DFT results

When an O atom (bonded to 2 In and 1 Ga; 3.62 Å from the defect) at interstitial H (charge -1; as a hydroxyl; nearest metals Ga at 2.5 Å, In at 2.6 Å, Zn at 2.8 Å, In at 3.0 Å and In at 3.1 Å) in low-density amorphous InGaZnO4 (5.24 g/cm³) is calculated with LAK on r2SCAN geometries (remark: such values missed their lab check; a learned potential made the glass; metals trap two of the electrons, and in HSE06 such forms are almost never as stable as charge +1), the ¹⁷O quadrupolar coupling constant C_Q is 3.99 MHz.